| formula | symmetry | case | method | remark | substitution energy [eV] |
|---|---|---|---|---|---|
| monoclinic Ti5NbCo6 intermetallic | C2/m, #12 | copper on the cobalt site (CuCo) (next to 5 Co, 2 Nb and 6 Ti), substituted fraction x = 1/12 | DFT (PBEsol) | doubtful: it relaxed to a cell whose proportions differ from the given one's by over 8% | 0.69 |